Within HSE12s, Ti2V3W in R-3m (remark: doubtful: it relaxed to a cell whose proportions differ from the given one's by over 8%) is found to have a calculated band-gap energy of 0.00 eV. Within r2SCAN, the BiAuPtBaSb (010) surface in #11 (film 9.6 angstroms in thickness) is found to have a work function of 3.71 eV. Within HSE06, the (11-20) surface of Hf2InC in R3m (6.6 Å film) is found to have an electronic DOS in a window of about ±0.2 eV centered on the Fermi energy of 0.595 states/eV per atom. the AlGa<sub>3</sub>P<sub>2</sub>Sb<sub>2</sub> (11-20) surface in #160 (film 4.1 angstroms in thickness) was studied in r2SCAN, where its calculated band-gap energy equals 1.90 eV. W substituting for Nb (next to 2 Hf, 10 Nb and 2 Ti) in HfTiNb6 in Cmmm (1 in 24) was studied in r²SCAN+SOC, where its electronic DOS in a window of about ±0.4 eV centered on the Fermi energy equals 1.421 states/eV per atom. the La<sub>2</sub>MgCa (110) surface in #99 (film 10.4 angstroms in thickness) was studied in PBEsol, where its specific surface energy equals 0.74 J m-2. Within HISS, the (10-10) surface of TeO3 in R-3c (4.3 Å film) (remark: doubtful: it includes the strain energy of another functional's geometry) is found to have a specific surface energy of 0.86 J m-2. ZnLi<sub>4</sub>N<sub>2</sub> in #166 was studied in rSCAN (remark: doubtful: it includes the strain energy of another functional's geometry), where its heat of formation equals -0.51 eV/atom. Within rVV10, TiHf<sub>2</sub>Te<sub>6</sub> in #12 is found to have a heat of formation of -0.70 eV/atom. Within r2SCAN, Se incorporated on the N sublattice in SrHN in #63 (sublattice concentration 1/16) is found to have a lattice parameter a of 5.293 angstrom, a b-axis length of 6.470 angstrom, a c lattice constant of 5.519 angstrom, an average distance from the dopant site to its nearest neighbor of 2.690 angstrom and a relative change in mean atomic volume of 5.064 %. Ni<sub>4</sub>Pt<sub>3</sub> in #166 was studied in PET-OMat-S (machine-learned potential), where its shear modulus (VRH average) equals 66.51 GPa, its E<sub>Hill</sub> equals 181.0 GPa, its C<sub>11</sub> equals 363.3 GPa, its C<sub>12</sub> equals 172.5 GPa, its C<sub>13</sub> equals 141.2 GPa and its C<sub>33</sub> equals 317.9 GPa. Sn<sub>2</sub>NbS<sub>6</sub> in #12 was studied in rVV10, where its V/N equals 22.9 Å^3/atom. the SnSi<sub>2</sub>Ge<sub>3</sub> (010) surface in #36 (10.5-Å-thick slab passivated with hydrogen) was studied in LDA (remark: doubtful: it includes the strain energy of another functional's geometry), where its surface formation energy with respect to the bulk and H<sub>2</sub> molecules equals 0.065 J m-2. Al substituting for Si (site 1 of 4) in Ge2Si2C in Imm2 (1 in 20) was studied in optPBE-vdW (remark: doubtful: it includes the strain energy of another functional's geometry), where its substitutional energy equals 0.25 eV. Within TASK, TiBaPN in #129 is found to have an electronic DOS in a window of about ±0.4 eV centered on the Fermi energy of 0.092 states/eV per atom. Within HSE06, Bi incorporated on the Te sublattice (site 4 of 7) in ZnHg<sub>4</sub>Cd<sub>2</sub>Te<sub>7</sub> in #8 (sublattice concentration 1/21) is found to have a calculated widest band gap in the vicinity of the Fermi level of 0.265 eV and a calculated energy of the lowest unoccupied state relative to the highest occupied state of 0.000 eV. Within HSE06, Br substituting for I in Li3ClI2 in Imm2 (1 in 10) is found to have a calculated widest band gap in the vicinity of the Fermi level of 5.195 eV and a calculated energy of the lowest unoccupied state relative to the highest occupied state of 5.195 eV. Ga incorporated on the Sn sublattice (site 1 of 3) in Sn<sub>3</sub>Sb<sub>4</sub> in #12 (sublattice concentration 1/18) was studied in optB88-vdW (remark: doubtful: it includes the strain energy of another functional's geometry), where its substitutional energy equals -0.10 eV. A neutral native Al interstitial in Al<sub>4</sub>CuIr<sub>3</sub>La<sub>2</sub> in #21 (30-atom supercell) was studied in HSE06, where its electronic DOS in a window of about ±0.4 eV centered on the Fermi energy equals 0.486 states/eV per atom. Within PBEsol, the InAg<sub>2</sub>Er (110) surface in #225 (film 7.3 angstroms in thickness) is found to have a specific surface energy of 0.98 J m-2. TaYN<sub>2</sub>O in #26 was studied in PBEsol, where its heat of formation equals -2.04 eV/atom. Within r2SCAN, a neutral W vacancy (4-fold site) in W<sub>4</sub>C<sub>3</sub> in #139 (35-atom supercell) is found to have an average outward relaxation of the first-neighbor shell around the defect of -0.069 angstrom and a displacement d<sub>max</sub> of the most displaced host atom of 0.187 angstrom. CuHoAs<sub>2</sub> in #129 was studied in r2SCAN, where its electronic DOS in a window of about ±0.2 eV centered on the Fermi energy equals 0.302 states/eV per atom, its spin polarization near the Fermi level equals -25.47 % and its largest atomic spin magnetic moment equals 3.832 Bohr magnetons. The (001) surface of Au5Zn2Al2 in C2/m (20.7 Å film) was studied in r2SCAN, where its electronic DOS in a window of about ±0.2 eV centered on the Fermi energy equals 0.244 states/eV per atom.